formula; symmetry; theory; volume per atom [Å3/atom]
Hf4Zr4SiCN6; P2/m; GGA-PBE; 12.9
Cd2AlGa3S8; C2; r²SCAN; 22.8